Simulation summary

formula, space group, functional, magnetic moment [μB/atom]
orthorhombic Sr₂MnN₃, "Cmce, no. 64", DFT (r2SCAN), 0.00
tetragonal Fe₃Co₅, "P4/mmm, no. 123", DFT (r2SCAN), 2.26
Ba3Cr2SbO9, Ama2, r²SCAN+U, 0.33
Sc3CoGa5, Amm2, DFT (r2SCAN), 0.00
Hf2FeIr9, P4/mmm, DFT (r2SCAN), 0.25
orthorhombic Li₂CeSbS₄, "Imma, no. 74", DFT (r2SCAN), 0.12
FeP2TeO8, P-1, r²SCAN+U, 0.00
hexagonal Sc₆GaBi₂, "P-62m, no. 189", DFT (r2SCAN), 0.65